Task: estimate the r2SCAN result for BaSr$_{2}$Sb$_{2}$O$_{8}$ (space group R$\bar{3}$m, #166).
Answer: shear modulus μ 20 GPa and tensile modulus 55 GPa

Q: What does r2SCAN give for Mg$_{3}$AlN (space group Pm$\bar{3}$m, #221)?
A: The shear modulus μ is 57 GPa and the tensile modulus is 137 GPa.

Task: estimate the r2SCAN result for Ba$_{3}$As$_{2}$O$_{6}$ (space group P$\bar{1}$, #2).
Answer: shear modulus μ 23 GPa and tensile modulus 60 GPa

Q: What does r2SCAN give for NbAu (space group Pmmn, #59)?
A: The shear modulus μ is 59 GPa and the tensile modulus is 161 GPa.

Task: estimate the r²SCAN+U result for V$_{2}$OF$_{5}$ (space group P1, #1).
Answer: shear modulus μ 43 GPa and tensile modulus 86 GPa

Task: estimate the r2SCAN result for Zr$_{2}$VMn$_{3}$ (space group P6$_{3}$/mmc, #194).
Answer: shear modulus μ 62 GPa and tensile modulus 148 GPa

Q: What does r2SCAN give for TiRh$_{2}$Cu (space group P4/mmm, #123)?
A: The shear modulus μ is 90 GPa and the tensile modulus is 237 GPa.

Q: What does r2SCAN give for SrCa(O2)2 (space group C2)?
A: The shear modulus μ is 39.2 GPa and the tensile modulus is 102 GPa.

Q: What does r2SCAN give for RhAl$_{2}$ (space group Fd$\bar{3}$m, #227)?
A: The shear modulus μ is 65 GPa and the tensile modulus is 169 GPa.

Q: What does r2SCAN give for rubidium pyroselenite (space group P1, #1)?
A: The shear modulus μ is 6 GPa and the tensile modulus is 15 GPa.

Q: What does r2SCAN give for Sr$_{3}$CoNbO$_{7}$ (space group Aea2, #41)?
A: The shear modulus μ is 68 GPa and the tensile modulus is 172 GPa.

Task: estimate the r2SCAN result for AgGaO2 (space group Pna21).
Answer: shear modulus μ 16 GPa and tensile modulus 45 GPa

Task: estimate the r2SCAN result for CaTiAs$_{2}$ (space group R$\bar{3}$m, #166).
Answer: shear modulus μ 48 GPa and tensile modulus 119 GPa

Q: What does r²SCAN+U give for CaMn$_{3}$V$_{4}$O$_{12}$ (space group C2/m, #12)?
A: The shear modulus μ is 102 GPa and the tensile modulus is 264 GPa.

Task: estimate the r2SCAN result for Fe$_{3}$Ga$_{3}$Si$_{2}$ (space group P$\bar{1}$, #2).
Answer: shear modulus μ 64 GPa and tensile modulus 165 GPa

Task: estimate the r2SCAN result for Ba3V2O8 (space group R-3m).
Answer: shear modulus μ 35.1 GPa and tensile modulus 91.7 GPa